First-principles data

Ti<sub>2</sub>AlN in #194, Cl<sub>i</sub>, under 1 bar each of HCl and H2, if no compound forms by PBEsol on rescaled r2SCAN geometries (remark: not checked against measurements) => log₁₀ solubility of Cl (Cl/host atomic ratio) at 100 °C -42.9, log₁₀ solubility of Cl (Cl/host atomic ratio) at 400 °C -26.4, log₁₀ solubility of Cl (Cl/host atomic ratio) at 800 °C -18.6
V (vanadium) in #229, Cl<sub>i</sub>, under 1 bar of Cl2, if no compound forms by PBEsol on rescaled r2SCAN geometries (remark: not checked against measurements; run without spin, though r2SCAN would give the crystal moments) => log₁₀ solubility of Cl (Cl/host atomic ratio) at 100 °C -14.7, log₁₀ solubility of Cl (Cl/host atomic ratio) at 400 °C -10.2, log₁₀ solubility of Cl (Cl/host atomic ratio) at 800 °C -8.1
W in Pm-3n, interstitial Cl, under 1 bar each of HCl and H2, if no compound forms by RPBE on rescaled r2SCAN geometries (remark: not checked against measurements) => log₁₀ solubility of Cl (Cl/host atomic ratio) at 100 °C -105.0, log₁₀ solubility of Cl (Cl/host atomic ratio) at 400 °C -60.7, log₁₀ solubility of Cl (Cl/host atomic ratio) at 800 °C -40.1
WSi<sub>2</sub> (tungsten disilicide) in #139, Cl<sub>i</sub>, under 1 bar each of HCl and H2, if no compound forms by PBEsol on rescaled r2SCAN geometries (remark: not checked against measurements) => log₁₀ solubility of Cl (Cl/host atomic ratio) at 100 °C -127.8, log₁₀ solubility of Cl (Cl/host atomic ratio) at 400 °C -73.2, log₁₀ solubility of Cl (Cl/host atomic ratio) at 800 °C -47.8